First-principles data

compound, symmetry, case, method, remark, result
ScFe4Si2(001) surface, "P42/mnm, #136", 7.4 Å film, HISS, -, density of states within about 0.2 eV of the Fermi level 0.280 states/eV per atom; spin polarisation near the Fermi level -12.87 %; largest spin moment on one atom 3.026 μB
Y2Pd2In, -, "(100)-oriented film, about 8 Å thick, with Cu for the outermost Pd", DFT-LDA, -, density of states within about 0.2 eV of the Fermi level 0.792 states/eV per atom
Sc4Au3Ge(10-10) surface, "R-3m, #166", 4.1 Å film, DFT-LDA, -, density of states within about 0.2 eV of the Fermi level 0.923 states/eV per atom
LaAu, Pnma, "(001) surface, 11.8 Å film", HSE06 hybrid DFT, -, density of states within about 0.2 eV of the Fermi level 0.884 states/eV per atom
Hf5Ru4In(101) surface, "P4/mmm, #123", 9.4 Å film, r2SCAN meta-GGA, -, density of states within about 0.2 eV of the Fermi level 0.649 states/eV per atom
MgZr3, "R-3m, #166", -, optPBE-vdW, -, density of states within about 0.2 eV of the Fermi level 1.193 states/eV per atom; mean Fermi velocity 3.510 10⁵ m/s
FePd4(110) surface, "I4/m, #87", 8.6 Å film, r2SCAN meta-GGA, -, density of states within about 0.2 eV of the Fermi level 0.689 states/eV per atom; spin polarisation near the Fermi level -62.55 %; largest spin moment on one atom 3.521 μB
TiTaW2(110) surface, "F-43m, #216", 11.2 Å film, DFT (PBEsol), -, density of states within about 0.2 eV of the Fermi level 1.102 states/eV per atom
RbCuTe3, C2/c, "(001) surface, 11.5 Å film", r2SCAN+SOC, -, density of states within about 0.2 eV of the Fermi level 0.441 states/eV per atom
Ta4CN(010) surface, "C2/m, #12", 9.3 Å film, HSE06 hybrid DFT, -, density of states within about 0.2 eV of the Fermi level 0.389 states/eV per atom
IrGe(100) surface, "Pnma, #62", 11.1 Å film, HISS+SOC, doubtful, density of states within about 0.2 eV of the Fermi level 0.347 states/eV per atom
La2IrPd, Amm2, "(010) surface, 7.9 Å film", r2SCAN meta-GGA, -, density of states within about 0.2 eV of the Fermi level 0.735 states/eV per atom
BaMg2Ge2, I4/mmm, "(100) surface, 6.9 Å film", DFT (PBEsol), -, density of states within about 0.2 eV of the Fermi level 0.517 states/eV per atom
CaAuIn, Pnma, "(100) surface, 7.3 Å film", v2-sregTM, -, density of states within about 0.2 eV of the Fermi level 0.617 states/eV per atom
NiV2Se4, C2/m, -, DFT-LDA, -, density of states within about 0.2 eV of the Fermi level 0.819 states/eV per atom
WMo3ReS10, "Cm, #8", "2D slab, 1 layer", HSE06+D3(BJ), -, density of states within about 0.2 eV of the Fermi level 0.079 states/eV per atom
Ca2Pt2Sn(100) surface, "Immm, #71", 4.4 Å film, HSE06 hybrid DFT, -, density of states within about 0.2 eV of the Fermi level 0.592 states/eV per atom
Al (aluminum), -, "(0001)-oriented film, about 14 Å thick, with Ag for the outermost Al", DFT (PBEsol), doubtful, density of states within about 0.2 eV of the Fermi level 0.485 states/eV per atom
DyCd2, "P6/mmm, #191", -, BEEF-vdW, -, density of states within about 0.2 eV of the Fermi level 2.376 states/eV per atom; mean Fermi velocity 1.485 10⁵ m/s; spin polarisation near the Fermi level -72.79 %; largest spin moment on one atom 4.438 μB
MgSc6Ir5(001) surface, "Immm, #71", 6.9 Å film, DFT (PBEsol), -, density of states within about 0.2 eV of the Fermi level 0.779 states/eV per atom
RhCu4Zn5(110) surface, "P4/mmm, #123", 8.3 Å film, HSE06 hybrid DFT, -, density of states within about 0.2 eV of the Fermi level 0.293 states/eV per atom
TiTaNbIr, F-43m, "(110) surface, 8.9 Å film", HSE06 hybrid DFT, -, density of states within about 0.2 eV of the Fermi level 0.585 states/eV per atom
MgPt4Pd4, I4/mmm, -, r2SCAN meta-GGA, -, density of states within about 0.2 eV of the Fermi level 1.006 states/eV per atom
CaMg2Ir, Cmcm, "(110) surface, 11.7 Å film", DFT (PBEsol), doubtful, density of states within about 0.2 eV of the Fermi level 0.528 states/eV per atom